Simulation summary

TaFeIr2 (I-4m2) | HSE12s (remark: not the ground state) | DOS near EF (about ±0.2 eV): 0.354 states/eV per atom | spin polarisation in the vicinity of the Fermi level: -32.71 % | largest single-site spin moment (m_max): 3.703 Bohr magnetons